Simulation summary

KTlCdSnTe₄ [I222, No. 23] by HISS → calculated band gap 2.00 eV
MgCd₂Cl₆ [C2/m, No. 12], isolated sheet, 1 layer by HSE06+D3 → calculated band gap 5.61 eV
BaCa₂La₃Ge₃Sn₃ [C2, No. 5] by r²SCAN → calculated band gap 0.00 eV
Ni₄Cu₃Al(100) surface [I4/mmm, No. 139], 9.0 Å film by N12 → calculated band gap 0.00 eV
LaAg₂Zn, slab model of the (11-20) surface, about 11 Å thick (on the ordered crystal's own axes), with Li for the outermost Ag by BEEF-vdW → calculated band gap 0.00 eV
Co3Al4 [R3m] by HSE → calculated band gap 0.00 eV
Y₆GaAs₂, slab model of the (10-10) surface, about 14 Å thick (on the ordered crystal's own axes), with Lu for the outermost Y by SG4 → calculated band gap 0.00 eV
RbCdSbCl₆ [P312, No. 149] by DD-r2SCANH → calculated band gap 5.66 eV